* FeHgO [C2/m]: PBEsol volume per atom 15.8 Å3/atom
* Po4S5O3 [P-43m]: PBEsol volume per atom 20.1 Å3/atom
* Hg3AsPCl2 [P1]: HSE06+D3 volume per atom 28.7 Å3/atom
* Lu2CCl2 [C2/m]: PBEsol+D3(BJ) volume per atom 18.8 Å3/atom